Q: What does r²SCAN+rVV10 give for Ga7AlAs8 (F-43m)?
A: The net moment is 0.0 μB/atom.

Task: estimate the r²SCAN result for Ta<sub>8</sub>Zr<sub>7</sub>SrC<sub>16</sub> (No. 2).
Answer: net moment 0.0 μB/atom

Task: estimate the r²SCAN result for AlNi<sub>4</sub>Nd (No. 65) (remark: 4f moments left out).
Answer: net moment 0.0 μB/atom

Q: What does r²SCAN give for Os<sub>3</sub>NbTa<sub>4</sub> (No. 47)?
A: The net moment is 0.0 μB/atom.